Calculated properties

## LaNi2In (space group Pmma), Pb substituting for In, 1 in 8
r²SCAN results
unit-cell parameter a: 5.283 Å
cell parameter along the b axis: 4.103 Å
c: 7.190 Å
average distance from the impurity site to the 4 nearest atoms: 2.725 Å
relative change in mean atomic volume: 0.624 %

## Sb4Te3 (space group R-3m), substitutional Mg on the Sb site (6-fold site), 1 in 16
r²SCAN results
unit-cell parameter a: 4.298 Å
c: 42.76 Å
average distance from the impurity site to the 6 nearest atoms: 2.997 Å
relative change in mean atomic volume: -1.902 %